| Compound | Space group | System | Method | Remark | Result |
|---|---|---|---|---|---|
| AlN | - | Mg_Al-Mg_Al pair, charge 0, spin 1, about Cs symmetry, nucleus: N with 3 Al at 1.91 Å and 1 Mg at 2.29 Å, 3.2 Å from the atom with the most spin | DD-PBE0 on HSE06 geometries | - | ¹⁴N isotropic hyperfine coupling constant 8.10 MHz; nitrogen-14 anisotropic hyperfine parameter (A∥ − a)/2 15.5 MHz; CQ(¹⁴N) 5.15 MHz; spin-up minus spin-down electron count in the atom's Voronoi cell 0.663 electrons |
| hexagonal La₂O₃ | P3̄m1 | N_O-N_O pair, charge +1, spin 1/2, on the O site with 6 La at a mean 2.73 Å and the O site with 4 La at a mean 2.39 Å, about Cs symmetry, nucleus: N with 1 N at 1.36 Å and 6 La at 2.65 to 2.94 Å, part of the defect and with the most spin | HSE06 | this charge is never the stable one | ¹⁴N isotropic hyperfine coupling constant 14.3 MHz; nitrogen-14 anisotropic hyperfine parameter (A∥ − a)/2 22.2 MHz; CQ(¹⁴N) -3.22 MHz; quadrupolar asymmetry parameter ηQ 0.33; spin-up minus spin-down electron count in the atom's Voronoi cell 0.468 electrons; s-projected spin magnetization within the atom's PAW sphere 0.010 electrons |
| Si2N2O | Cmc21 | Al on Si's site next to O on N's site, charge +1, spin 1/2, about C1 symmetry, nucleus: N with 2 Si at 1.76 to 1.78 Å and 1 Al at 1.90 Å, with the most spin | HSE06 | - | ¹⁴N isotropic hyperfine coupling constant 24.6 MHz; nitrogen-14 anisotropic hyperfine parameter (A∥ − a)/2 36.0 MHz; CQ(¹⁴N) 4.35 MHz; quadrupolar asymmetry parameter ηQ 0.35; spin-up minus spin-down electron count in the atom's Voronoi cell 0.757 electrons; s-projected spin magnetization within the atom's PAW sphere 0.018 electrons |
| GaN | - | Ca_Ga-Liᵢ pair, charge +1, spin 1/2, about Cs symmetry, nucleus: N with 3 Ga at 1.96 to 2.00 Å and 1 Ca at 2.17 Å, with the most spin | PBEsol on HSE06 geometries | - | ¹⁴N isotropic hyperfine coupling constant 18.1 MHz; nitrogen-14 anisotropic hyperfine parameter (A∥ − a)/2 21.6 MHz; CQ(¹⁴N) 0.84 MHz; spin-up minus spin-down electron count in the atom's Voronoi cell 0.460 electrons |
| monoclinic HfO₂ | P2₁/c | In_Hf-N_O pair, charge +3, spin 1/2, on the O site with 3 Hf at a mean 2.08 Å, about C1 symmetry, nucleus: N with 2 O at 1.34 to 1.37 Å and 2 Hf at 2.43 to 2.58 Å, part of the defect and with the most spin | HSE06 | - | ¹⁴N isotropic hyperfine coupling constant 42.1 MHz; nitrogen-14 anisotropic hyperfine parameter (A∥ − a)/2 40.9 MHz; CQ(¹⁴N) 4.96 MHz; quadrupolar asymmetry parameter ηQ 0.40; spin-up minus spin-down electron count in the atom's Voronoi cell 0.658 electrons; s-projected spin magnetization within the atom's PAW sphere 0.023 electrons |
| BN | F-43m | Mg on B's site next to a vacancy of B, charge -1, spin 1/2, about C1 symmetry, nucleus: N with 3 B at 1.51 to 1.53 Å, with the most spin | PBEsol on HSE06 geometries | the ground state is unsure | ¹⁴N isotropic hyperfine coupling constant 26.7 MHz; nitrogen-14 anisotropic hyperfine parameter (A∥ − a)/2 23.5 MHz; CQ(¹⁴N) 0.84 MHz; spin-up minus spin-down electron count in the atom's Voronoi cell 0.444 electrons |
| β-N₄Si₃ | - | C_Si-Hf_Si pair, charge -1, spin 1/2, about Cs symmetry, nucleus: N with 1 C at 1.38 Å, 1 Si at 1.69 Å and 1 Hf at 2.03 Å, 1.38 Å from the atom with the most spin | HSE06 | - | ¹⁴N isotropic hyperfine coupling constant -5.41 MHz; nitrogen-14 anisotropic hyperfine parameter (A∥ − a)/2 1.65 MHz; CQ(¹⁴N) 3.20 MHz; quadrupolar asymmetry parameter ηQ 0.64; spin-up minus spin-down electron count in the atom's Voronoi cell 0.025 electrons; s-projected spin magnetization within the atom's PAW sphere -0.002 electrons |
| theta-Al₂O₃ | - | N_O-V_Al pair, charge -3, spin 1/2, on the Al site with 4 O at a mean 1.77 Å and the O site with 3 Al at a mean 1.83 Å, about Cs symmetry, nucleus: N with 2 Al at 1.92 Å, part of the defect and with the most spin | r²SCAN on HSE06 geometries | in a test radical the isotropic part was over 25% off the all-electron value | ¹⁴N isotropic hyperfine coupling constant 60.2 MHz; nitrogen-14 anisotropic hyperfine parameter (A∥ − a)/2 40.6 MHz |
| monoclinic O₂Zr | - | N_O-Nb_Zr pair, charge -1, spin 1/2, on the O site with 4 Zr at a mean 2.21 Å, about C1 symmetry, nucleus: N with 1 Nb at 2.04 Å and 3 Zr at 2.14 to 2.21 Å, part of the defect, 2.04 Å from the atom with the most spin | PBEsol on HSE06 geometries | - | ¹⁴N isotropic hyperfine coupling constant -2.25 MHz; nitrogen-14 anisotropic hyperfine parameter (A∥ − a)/2 0.50 MHz; CQ(¹⁴N) -0.75 MHz; spin-up minus spin-down electron count in the atom's Voronoi cell 0.010 electrons |
| C | Fd3̄m | B_C-N_C pair, charge -1, spin 1/2, about Cs symmetry, nucleus: N with 2 C at 1.45 Å and 1 B at 1.52 Å, part of the defect, 2.0 Å from the atom with the most spin | HSE06 | - | ¹⁴N isotropic hyperfine coupling constant 95.6 MHz; nitrogen-14 anisotropic hyperfine parameter (A∥ − a)/2 12.2 MHz; CQ(¹⁴N) -4.17 MHz; quadrupolar asymmetry parameter ηQ 0.79; spin-up minus spin-down electron count in the atom's Voronoi cell 0.213 electrons; s-projected spin magnetization within the atom's PAW sphere 0.031 electrons |